{"formula": "tetragonal P42/nmc ZrO2 with Nb substituting 3.12% of the cation sites and N substituting 1.56% of the anion sites", "case": "fully relaxed, single Zr31NbO63N SQS", "xc": "r²SCAN+rVV10", "effective coordination number (ECN) of Nb": 4.4, "mean bond length at Nb sites [Å]": 1.953, "effective coordination number (ECN) of Zr": 6.7, "mean bond length at Zr sites [Å]": 2.155, "effective coordination number (ECN) of O": 3.3, "mean bond length at O sites [Å]": 2.151}
{"formula": "Lu-Nb co-doped Pbcn Hf0.5Zr0.5O2 (12.5 cat.% Lu, 12.5 cat.% Nb)", "case": "fully relaxed, single Hf12Zr12Lu4Nb4O64 SQS", "xc": "r²SCAN+rVV10", "effective coordination number (ECN) of Nb": 5.5, "mean bond length at Nb sites [Å]": 1.976, "effective coordination number (ECN) of O": 2.8, "mean bond length at O sites [Å]": 2.077}
{"formula": "antipolar orthorhombic (Pbca) Hf0.5Zr0.5O2 with In on 12.5% of the cation sites and Nb on 12.5% of the cation sites", "case": "stress-free, one quasi-random Hf12Zr12In4Nb4O64 cell", "xc": "r²SCAN+rVV10", "effective coordination number (ECN) of Nb": 6.6, "mean bond length at Nb sites [Å]": 2.047, "effective coordination number (ECN) of O": 3.4, "mean bond length at O sites [Å]": 2.128}
{"formula": "KNbO3 perovskite", "case": "P4mm film in (001) orientation, strained -2% along both in-plane directions", "xc": "r²SCAN+rVV10", "remark": "not checked against measurements", "ECN of Nb": 5.3, "maximum Nb displacement from the ideal position [Å]": 0.21, "maximum O displacement from the ideal position [Å]": 0.01}